Simulation summary

When Ga2AlInAs2Sb2 (Pm, monoclinic) (m/n superlattice, m = 3, n = 3) is calculated with PBEsol, the mean bond length at the Al site for 4-fold coordination is 2.548 Å and the mean bond length at the In site for 4-fold coordination is 2.688 Å.